DFT results

Al3Au2Sr (space group No. 12)
functional: r2SCAN
mean net atomic charge of Sr from Bader analysis: 1.40 e
mean net atomic charge of Au from Bader analysis: -2.67 e
mean net atomic charge of Al from Bader analysis: 1.31 e

C10H16Cl2N2O4 (space group No. 14)
functional: r2SCAN+rVV10 shifted to the HSE06 gap
calculated optical absorption onset relative to E_g: 0.79 eV
threshold energy for direct absorption of 10 per micrometer: 3.46 eV
absorption coefficient at 589 nm from direct transitions: 0.00 per μm
ideal solar cell efficiency for a 0.5 μm thick absorber with direct absorption only: 2.7 %

Pt2Sc2Sr (space group No. 139)
functional: r2SCAN
ω_p: 2.98 eV
root-mean-square Fermi velocity: 4.01 ×10⁵ m/s
product of resistivity and mean free path: 23.8 ×10⁻¹⁶ Ω m²
ħω_p,min: 2.91 eV
largest intraband plasma frequency: 3.01 eV
ρ × λ (best axis): 22.5 ×10⁻¹⁶ Ω m²

Mg2Ga6Al (space group Amm2)
functional: r2SCAN
atomic volume: 18.2 Å³ per atom

Cu2AgSiF8 (space group No. 2)
functional: r2SCAN
shortest Si–F distance: 1.69 Å
shortest Cu–F distance: 1.97 Å
shortest Ag–F distance: 2.39 Å

Zn2SrF6 (space group No. 12)
functional: r2SCAN
distance to the convex hull: 28 meV per atom
energy of cohesion: 4.23 eV atom⁻¹
density: 4.19 g/cm^3

Cr4FeCuSe4S4 (space group No. 216)
functional: r2SCAN shifted to the HSE06 gap
absorption coefficient at 589 nm from direct transitions: 71 per μm
ideal solar cell efficiency for a 0.5 μm thick absorber with direct absorption only: 15.6 %

PtFeMg4La2 (space group No. 38)
functional: r2SCAN
ω_p: 2.64 eV
root-mean-square Fermi velocity: 3.55 ×10⁵ m/s
product of resistivity and mean free path: 28.0 ×10⁻¹⁶ Ω m²
ħω_p,min: 1.97 eV
largest intraband plasma frequency: 3.32 eV
ρ × λ (best axis): 19.3 ×10⁻¹⁶ Ω m²

ordered Mg7Ga0.5Al0.5 (space group No. 38)
functional: r2SCAN
ρλ figure of merit along the worst transport axis: 13.3 ×10⁻¹⁶ Ω m²

SnAg3 (space group No. 221)
functional: r2SCAN
calculated E_g^SOC: 0.00 eV
measured: SnAg3 (Pmmn): band gap 0 eV (a metal, no gap)

SnInF4 (space group No. 2)
functional: r2SCAN with spin–orbit coupling
spin-orbit-induced spin splitting in the valence band: 0.00 meV
spin-splitting coefficient α_VB: 0.00 eV Å
conduction-band spin splitting Δ_c: 0.00 meV
spin-splitting parameter α of the conduction band: 0.00 eV Å

C12H14O4S (space group P21)
functional: r2SCAN+rVV10
m*_h,b: 10 m_0
c-axis hole mass m_h,c: 46 m_0

BaRhAuBi2 (space group P21/m)
functional: r2SCAN+rVV10
mean net atomic charge of Ba from Bader analysis: 1.29 e
mean net atomic charge of Rh from Bader analysis: -0.75 e
mean net atomic charge of Au from Bader analysis: -0.65 e
mean net atomic charge of Bi from Bader analysis: 0.06 e

Ho4O4(BO3)Cl (space group P21/c)
functional: r2SCAN
G-modulus: 52.9 GPa
tensile modulus: 139 GPa
lateral contraction ratio ν: 0.31
density: 7.61 g/cm^3
bulk modulus B: 120 GPa
A_U: 1.3

ordered Ba3GeI1.5Cl0.5 (space group No. 12)
functional: r2SCAN+rVV10
DOS at E_F with SOC: 0.13 per eV per atom

PdNa2Br5 (space group No. 63)
functional: r2SCAN+rVV10
abs. cross section per particle volume (small sphere in water, 400–700 nm): 19 μm²/μm³
abs. cross section per particle volume (small sphere in water, 700–1350 nm): 17 μm²/μm³

Rb2LiPbF6 (space group R-3m)
functional: HSE06
calculated smallest direct gap: 2.78 eV
calculated E_g^SOC: 2.69 eV
calculated SOC-corrected minimum direct gap: 2.78 eV

Sn2AsSe4 (space group No. 9), 119Sn Mössbauer spectrum
functional: r2SCAN+rVV10
mean IS (vs. CaSnO3 or SnO2): 3.13 mm/s

Ru2CrV5 (space group No. 139)
functional: r2SCAN
mean Cr spin moment together with the spin it induces in its surroundings: 0.89 Bohr magnetons

Sr2C2O6Cl (space group No. 12)
functional: r2SCAN
spontaneous magnetization: 0.073 T
spin polarisation P(E_F): -100 %

VCsP2S7 (space group No. 5)
functional: HSE06
calculated band gap E_g: 2.46 eV

V5Li3O8 (space group No. 12)
functional: r2SCAN+U
conduction-band effective mass along b: 0.30 m_0
electron effective mass along c: 1.7 m_0

GaScMgS4 (space group No. 74)
functional: r2SCAN shifted to the HSE06 gap
index of refraction for a-polarized light (589 nm): 2.57
n_b(589 nm): 2.65
refractive index along the c axis at 589 nm: 2.60

AlLa7 (space group No. 225)
functional: r2SCAN
ε″ (interband, 0.5 eV): 162
ε″ (interband, 0.75 eV): 96
ε″ (interband, 1 eV): 80
ε″ (interband, 1.25 eV): 46
ε″ (interband, 1.5 eV): 30
ε″ (interband, 2 eV): 25

Co5LaSi3 (space group No. 63)
functional: r2SCAN
remark: metallic, and in good metals electrons carry most of the heat
Pugh's ductility index (B/G): 2.27
longitudinal elastic wave velocity (v_l): 5.82 km s⁻¹
shear sound velocity: 3.07 km s⁻¹
mean sound velocity v_m: 3.43 km s⁻¹
Debye temperature T_D: 423 K
κ_L,min: 1.1 W/(m K)

Al2Ni3Ti (space group No. 164)
functional: r2SCAN
shortest Ni–Al distance: 2.48 Å
shortest Ti–Ni distance: 2.49 Å

Al3CoY2 (space group No. 166)
functional: r2SCAN
EFG tensor eigenvalue V_zz for Al: -1.54 ×10²¹ V/m²
electric field gradient asymmetry η at the aluminum nucleus: 0.91
magnitude of the Al quadrupole coupling constant: 5.47 MHz
frequency of the uppermost Al NQR line: 1.47 MHz

GaV5B2 (space group No. 140)
functional: r2SCAN
EFG tensor eigenvalue V_zz for Ga: 0.63 ×10²¹ V/m²
electric field gradient asymmetry η at the gallium nucleus: 0.00
magnitude of the Ga quadrupole coupling constant: 2.59 MHz
frequency of the uppermost Ga NQR line: 1.30 MHz
EFG tensor eigenvalue V_zz for B: 0.43 ×10²¹ V/m²
electric field gradient asymmetry η at the boron nucleus: 0.09

SrLa3O4Se3 (space group Amm2)
functional: r2SCAN
mean Bader basin volume V_Bader of Sr: 18.2 Å^3
mean Bader basin volume V_Bader of La: 20.2 Å^3
mean Bader basin volume V_Bader of O: 15.0 Å^3
mean Bader basin volume V_Bader of Se: 33.0 Å^3

ZnAg2P2O7 (space group No. 136)
functional: r2SCAN
shortest P–O distance: 1.51 Å
shortest Zn–O distance: 1.94 Å
shortest Ag–O distance: 2.37 Å

Ga2CaTeO6 (space group No. 15)
functional: r2SCAN
calculated smallest direct gap: 3.51 eV
calculated E_g^SOC: 3.46 eV

Ba10N5Cl4F (space group No. 166)
functional: r2SCAN+rVV10
formation energy: -1.74 eV atom⁻¹